{"compound": "the reaction Mo((CH3)3CN)2Cl2* → Mo((CH3)3CN)2Cl* + Cl* on Mo(110) precovered with 6.8 Cl per nm²", "system": "1.75 nm² cell", "method": "r2SCAN+rVV10//rev-vdW-DF2", "remark": "the same calculation in rev-vdW-DF2 missed its lab check on clean surfaces' barriers; an earlier saddle may be higher", "energy of the transition state relative to the gas-phase reactant [eV]": -2.00}
{"compound": "elementary step Ru(dmpd)2* → Ru(CH3C(CH)CHC(CH2)CH3)(dmpd)* + H* on CO-precovered Ru(0001) (7.5 CO/nm²)", "system": "1.59 nm² cell, dmpd: 2,4-dimethylpentadienyl", "method": "rev-vdW-DF2", "remark": "this method missed its lab check on clean surfaces' barriers; any barrier to entering the layer is left out", "energy of the transition state relative to the gas-phase reactant [eV]": -0.85}